Q: What does r²SCAN-D4/SMD//B3LYP-D4 give for the SiON wet-etch step in which OH⁻ cleaves the Si-O bond of the model cluster Si(NHSiH3)(OSiH3)(OH)-OSiH3 in water (plus 3 explicit H2O, etchant conc. 1 M, proceeding associatively) (remark: this method missed its lab check; the change with temperature is unreliable)?
A: The log10 of the Eyring rate per bond in s⁻¹ (80 °C, 1 mol/L of etchant) is 5.8.

Task: estimate the ωB97M-V/C-PCM//B3LYP-D4 result for the scission of the Si-N bond of Si(NH2)2(OH)-NH2 (a Si3N4 model cluster) by HF2⁻ in aqueous solution (plus 3 explicit H2O, etchant conc. 1 M, proceeding associatively) (remark: this method missed its lab check; the change with temperature is unreliable; ωB97M-V's Si-N barriers are far below those from measured etch rates).
Answer: log10 of the Eyring rate per bond in s⁻¹ (80 °C, 1 mol/L of etchant) 4.2

Q: What does r²SCAN-D4/SMD//B3LYP-D4 give for the aqueous cleavage of the Si-O bond of Si(OH)3-OAs(OH)2 (a cluster model of arsenic-doped oxide) by HF (3 further explicit waters, etchant at 1 mol/L, associative path) (remark: this method missed its lab check; the change with temperature is unreliable)?
A: The log10 of the Eyring rate per bond in s⁻¹ (80 °C, 1 mol/L of etchant) is 5.3.

Q: What does ωB97M-V/C-PCM//B3LYP-D4 give for Ge-Si bond oxidation in an aqueous medium with HO2⁻ as the oxidant (SiGe represented by a Ge(SiH3)2F-SiH3 cluster) (explicit solvation by 3 extra waters, 1 molar etchant, oxidation in more than one elementary step) (remark: this method missed its lab check; the change with temperature is unreliable; ωB97M-V's barriers for Ge and SiGe are far above those from measured etch rates)?
A: The log10 of the Eyring rate per bond in s⁻¹ (80 °C, 1 mol/L of etchant) is 8.1.

Q: What does r²SCAN-D4/SMD//B3LYP-D4 give for Si-Si bond cleavage in SiH2(SiH3)-SiH3 (a cluster model of silicon) by F⁻ in aqueous solution (plus 3 explicit H2O, etchant conc. 1 M, proceeding associatively) (remark: this method missed its lab check; the change with temperature is unreliable; rough, as its top isn't a saddle)?
A: The log10 of the Eyring rate per bond in s⁻¹ (80 °C, 1 mol/L of etchant) is -3.9.

Q: What does ωB97M-V/C-PCM//B3LYP-D4 give for the GeH(GeH3)2-GeH3 + CH3COOOH reaction (aqueous Ge-Ge oxidation, cluster model of Ge) (oxidation by a one-step mechanism, 1 mol dm⁻³ etchant, 3 explicit water molecules added) (remark: this method missed its lab check; the change with temperature is unreliable; B3LYP-D4 and ωB97M-V disagree, so the saddle may be misplaced; probably too high, as this functional overestimates saddles with a long O-O bond; ωB97M-V's barriers for Ge and SiGe are far above those from measured etch rates)?
A: The log10 of the Eyring rate per bond in s⁻¹ (80 °C, 1 mol/L of etchant) is -12.1.

Q: What does LC-ωPBE-D3(BJ)/SMD//B3LYP-D4 give for the aqueous oxidation of the Ge-H bond of Ge(GeH3)3-H (a cluster model of germanium) by peracetic acid (3 further explicit waters, etchant at 1 mol/L, one-step oxidation) (remark: this method missed its lab check; the change with temperature is unreliable; B3LYP-D4 and ωB97M-V disagree, so the saddle may be misplaced; ωB97M-V's barriers for Ge and SiGe are far above those from measured etch rates)?
A: The log10 of the Eyring rate per bond in s⁻¹ (80 °C, 1 mol/L of etchant) is -8.5.

Q: What does LC-ωPBE-D3(BJ)/SMD//B3LYP-D4 give for the aqueous cleavage of the Si-O bond of Si(OH)3-OAs(OH)2 (a cluster model of arsenic-doped oxide) by HF2⁻ (3 further explicit waters, etchant at 1 mol/L, associative path) (remark: this method missed its lab check; the change with temperature is unreliable)?
A: The log10 of the Eyring rate per bond in s⁻¹ (80 °C, 1 mol/L of etchant) is 3.1.

Task: estimate the PBE0-D3(BJ)/SMD//B3LYP-D4 result for the cleavage of the SiH2-Si backbond by F⁻ in water on an edge of the H-capped Si10 cage model of Si(100) (1 M etchant, +3 explicit H2O, direct reaction, no adduct formed) (remark: this method missed its lab check; the change with temperature is unreliable).
Answer: log10 of the Eyring rate per bond in s⁻¹ (80 °C, 1 mol/L of etchant) -4.2

Task: estimate the PBE0-D3(BJ)/SMD//B3LYP-D4 result for the oxidative attack of Cl2 on the Ge–Si bond of the GeH2(SiH3)–SiH3 cluster model of SiGe in water (oxidation by a one-step mechanism, 1 mol dm⁻³ etchant, 3 explicit water molecules added) (remark: this method missed its lab check; the change with temperature is unreliable; ωB97M-V's barriers for Ge and SiGe are far above those from measured etch rates).
Answer: log10 of the Eyring rate per bond in s⁻¹ (80 °C, 1 mol/L of etchant) -0.4

Task: estimate the ωB97M-V/C-PCM//B3LYP-D4 result for the aqueous cleavage of the B-O bond of B(OH)2-OSi(OH)3 (a cluster model of borosilicate glass) by acid hydrolysis with H3O⁺ (1 further explicit water, etchant at 1 mol/L, associative path) (remark: this method missed its lab check; the change with temperature is unreliable; with so few waters the separated reactants lie too high, so the etchant seems too reactive).
Answer: log10 of the Eyring rate per bond in s⁻¹ (80 °C, 1 mol/L of etchant) 1.3 and log10 of the Eyring rate per bond in s⁻¹ (160 °C, 1 mol/L of etchant) 1.9

Task: estimate the DLPNO-CCSD(T)/CBS//B3LYP-D4 plus ωB97M-V/SMD solvation result for F⁻-assisted hydrolysis of the Si–O bond in Si(OH)F2-OSiH3 (SiO2 cluster model) in aqueous solution (plus 3 explicit H2O, etchant conc. 1 M, proceeding associatively) (remark: this method missed its lab check; the change with temperature is unreliable).
Answer: log10 of the Eyring rate per bond in s⁻¹ (80 °C, 1 mol/L of etchant) 3.3

Q: What does PBE0-D3(BJ)/SMD//B3LYP-D4 give for Si–H bond cleavage in SiH(SiH3)2-H (Si cluster model) by H2O in aqueous solution (1 further explicit water, in pure water, direct path with no adduct) (remark: this method missed its lab check; the change with temperature is unreliable)?
A: The log10 of the Eyring rate per bond in s⁻¹ (80 °C, in pure water) is -10.9 and the log10 of the Eyring rate per bond in s⁻¹ (160 °C, in pure water) is -7.9.

Task: estimate the ωB97M-V/C-PCM//B3LYP-D4 result for Ge–O bond cleavage in Ge(OH)2F-OGe(OH)3 (a cluster model of GeO2) by H2O2 in aqueous solution with the reagent's O–O bond left intact (plus 3 explicit H2O, etchant conc. 1 M, proceeding associatively) (remark: this method missed its lab check; the change with temperature is unreliable).
Answer: log10 of the Eyring rate per bond in s⁻¹ (80 °C, 1 mol/L of etchant) 5.4

Q: What does r²SCAN-D4/SMD//B3LYP-D4 give for the aqueous cleavage of the Si-N bond of Si(NH2)3-NH2 (a cluster model of silicon nitride) by NH2OH (by its O) (plus 3 explicit H2O, etchant conc. 1 M, proceeding associatively) (remark: this method missed its lab check; the change with temperature is unreliable; ωB97M-V's Si-N barriers are far below those from measured etch rates)?
A: The log10 of the Eyring rate per bond in s⁻¹ (80 °C, 1 mol/L of etchant) is 3.8.

Q: What does DLPNO-CCSD(T)/CBS//B3LYP-D4 plus ωB97M-V/SMD solvation give for Si–Sn bond cleavage in SiH3-SnH3 (a cluster model of SiGeSn) by HF2⁻ in aqueous solution (plus 3 explicit H2O, etchant conc. 1 M, proceeding associatively) (remark: this method missed its lab check; the change with temperature is unreliable)?
A: The log10 of the Eyring rate per bond in s⁻¹ (80 °C, 1 mol/L of etchant) is 2.0.